Compound	Space group	System	Method	Remark	Result	experiment
4H-Si	P63/mmc	-	PET-MAD-S 1.6 (machine-learned potential)	without LO-TO splitting	ω_max(Γ) 509 cm⁻¹	Si (Fd-3m): highest zone-centre phonon 520 cm⁻¹ (Raman scattering)
ScNbO4	Cmmm	-	mBJ	-	hole effective mass (harmonic mean over directions) 2.382 m0	-
Cu3Se2	P-421m	+2.25% biaxial strain in the (001) plane, other dimensions held	DFT (PBE)	-	density of states N(E) averaged over approximately EF ± 0.2 eV 0.851 states/eV per atom	-
ZrTaNbN3	C2/m	-	DFT (LDA)	doubtful: the cells may differ in a second way, such as a distortion that only some of them made, so their differences needn't come from the stated change	density of states N(E) averaged over approximately EF ± 0.4 eV 0.359 states/eV per atom	-